Calculations on C6H8B2Te4 [P-1, #2] with HSE06+D3 yield a calculated direct band gap of 2.409 eV.